| Crystal | Symmetry | System | Functional | Remark | Result |
|---|---|---|---|---|---|
| tetragonal NaCd7O8 | P4/mmm | large pair separation | HISS | doubtful: it includes the strain energy of another functional's geometry | interaction energy of the pair (negative for attraction) 0.195 eV |
| wurtzite indium monophosphide | - | substitutional Al on the In site, 1/24 substitution | hybrid DFT (HSE06) | doubtful: it includes the strain energy of another functional's geometry | substitution energy -0.70 eV |
| Mo3CoNi2Si3 | Imm2 | (100) surface, 7.4 Å film | HSE12 | - | density of states within about 0.2 eV of the Fermi level 0.266 states/eV per atom |
| monoclinic Ba3In2BiSb3 | Cm | - | MACE-MPA-0 (machine-learned potential) | - | transverse speed of sound in a polycrystal 1.393 km/s; elastic Debye temperature 138.2 K |
| hexagonal Sc2SnN(11-20) | P63/mmc | 4.9 Å thick | DFT (r2SCAN) | - | density of states within about 0.2 eV of the Fermi level 0.961 states/eV per atom |
| rhombohedral BaAg3Te3 | R-3 | substitutional Se on the Te site, 1/12 substitution | MACE-MPA-0 (machine-learned potential) | - | substitution energy -0.19 eV |
| tetragonal KHBr2(100) | I4/mcm | 3.6 Å thick | DFT-PBEsol | - | surface energy 0.13 J/m² |
| cubic CuZnBi | F-43m | - | DFT-PBEsol | - | volume 19.7 Å³ per atom |
| Ni7PtAl4 | Pm | - | EAM (force field) | doubtful: it relaxed to a cell whose proportions differ from the given one's by over 8% | volume 12.8 Å³ per atom |
| triclinic Ir3Cu4Al3 | P-1 | substitutional Zn on the Cu site (next to 4 Al, 4 Cu and 3 Ir), 1/12 substitution | optB88-vdW | doubtful: it includes the strain energy of another functional's geometry | substitution energy -0.23 eV |
| monoclinic Hf2TiGeO8 | P2 | neutral interstitial Ti, 36-atom simulation cell | DFT (r2SCAN) | - | net spin moment of the cell 2 μB; largest spin moment on one atom 0.707 μB |
| tetragonal Sr4ZnIn | P4/mmm | - | DFT (r2SCAN) | - | calculated band gap 0.00 eV |
| α-divanadium pentoxide | - | substitutional Cu on the vanadium site, 1/8 substitution | DFT-PBEsol | - | net spin moment of the cell 2 μB; largest spin moment on one atom 1.248 μB |
| trigonal InGeTe3 | P-31m | 2D sheet, 1-layer | PBEsol+D3(BJ) | - | electron affinity 4.37 eV |
| trigonal Ba3MnGe2O8 | P-3m1 | neutral Mn-on-Ge antisite defect, 28-atom simulation cell | DFT-PBEsol | doubtful | calculated widest gap near the Fermi level 0.297 eV |
| K2AgVSe4 | Fddd | (100) surface, 5.9 Å film | PET-OMat-S (machine-learned potential) | - | surface energy 0.63 J/m² |
| orthorhombic Hf2PdZnGe2 | Pmc21 | substitutional Au on the Zn site, 1/4 substitution | MACE-MPA-0 (machine-learned potential) | - | substitution energy -0.21 eV |
| rhombohedral La5As4Bi | R-3m | - | DFT-PBEsol | - | bulk modulus 67 GPa |
| tetragonal Ta3Nb4CN6 | I4mm | - | DFT (r2SCAN) | - | density of states within about 0.4 eV of the Fermi level 0.404 states/eV per atom |
| hexagonal Ti2CSb | P63/mmc | - | PET-MAD-S 1.6 (machine-learned potential) | - | energy of formation -0.84 eV per atom |
| monoclinic ordered Cs0.6Rb0.4I | C2/m | - | DFT (r2SCAN) | - | energy of formation -1.88 eV per atom |
| tetragonal LaPt2Zn4(100) | P42/mnm | 11.3 Å thick | DFT-PBEsol | doubtful | density of states within about 0.2 eV of the Fermi level 0.566 states/eV per atom |
| monoclinic ordered SrPbSi0.75Ge0.25 | Pm | - | DFT-PBEsol | - | density of states within about 0.4 eV of the Fermi level 0.541 states/eV per atom |
| tetragonal Y5Cu4Al(101) | P4/mmm | 10.1 Å thick | hybrid DFT (HSE06) | - | calculated band gap 0.00 eV |
| orthorhombic TiSe5 | Cmcm | substitutional Bi on the Se site (3-fold site), Bi doping level: 3.33% | r2SCAN+D3(BJ)-ATM | doubtful: the moment doesn't fit the electron count, so bands are partly filled on this k-mesh | net spin moment of the cell 0.679 μB; largest spin moment on one atom 0.155 μB |
| MgLaRhSi2 | I-4m2 | (100) surface, 6.2 Å film | hybrid DFT (HSE06) | - | calculated band gap 0.00 eV |
| tetragonal Ga2GeS | I-42d | - | optB88-vdW | doubtful: the gap is so narrow that the bands may be inverted | mean electron mass 0.02 electron masses |
| rhombohedral CoPt2Al4(0001) | R-3m | 20.3 Å thick | HSEsol+SOC | - | calculated band gap 0.00 eV |
| triclinic Cr3CoTe4Br4 | P1 | - | r2SCAN+rVV10 | doubtful: it includes the strain energy of another functional's geometry | energy of mixing from CoTeBr and CrTeBr in the C2/m structure 18.94 meV/atom |
| cubic Fe3ZnC | Pm-3m | substitutional Ga on the Zn site, 1/8 substitution | r2SCAN+rVV10 | - | substitution energy -0.31 eV |
| monoclinic CsKMgPb | Pm | substitutional Sb on the Pb site, 1/12 substitution | hybrid DFT (HSE06) | - | calculated gap between filled and empty levels 0.000 eV |
| monoclinic CrPS3Te | C2/m | 2D sheet, 1-layer | DFT (r2SCAN) | - | electron affinity 5.06 eV |